{"compound": "A15 Nb3Pt", "method": "DFT (r2SCAN)", "net moment [μB per atom]": 0.00}
{"compound": "tetragonal lithium manganese dioxide", "space_group": "I4_1/amd", "method": "DFT (r2SCAN)", "net moment [μB per atom]": 0.00}
{"compound": "B6 Ca3 Rh8", "space_group": "Fmmm", "method": "DFT (PBE)", "net moment [μB per atom]": 0.00}
{"compound": "CaTiO3 (calcium titanium oxide)", "space_group": "P6_3/mmc", "method": "DFT (r2SCAN)", "net moment [μB per atom]": 0.00}
{"compound": "alpha-Sr2CrO4", "space_group": "I4/mmm", "method": "r²SCAN+U+rVV10", "net moment [μB per atom]": 0.00}
{"compound": "Al1 Nb1 Tc1", "space_group": "Cmcm", "method": "DFT (r2SCAN)", "net moment [μB per atom]": 0.00}
{"compound": "Ag2 Cu1 O2", "space_group": "Immm", "method": "hybrid DFT (HSE06)", "net moment [μB per atom]": 0.00}
{"compound": "In1 Nb1 Rh2", "space_group": "Fm-3m", "method": "DFT (PBE)", "net moment [μB per atom]": 0.00}
{"compound": "Ni9 Si1 Ti2", "space_group": "R-3m", "method": "DFT (r2SCAN)", "net moment [μB per atom]": 0.00}
{"compound": "CrF2 (chromium difluoride)", "space_group": "Pbam", "method": "r²SCANh", "net moment [μB per atom]": 0.00}
{"compound": "Al2 Po2 Ra1 Te2", "space_group": "Cccm", "method": "r²SCAN+rVV10", "net moment [μB per atom]": 0.00}
{"compound": "Ir3O7", "space_group": "Immm", "method": "DFT (r2SCAN)", "remark": "the magnetic order is undecided", "net moment [μB per atom]": 0.09}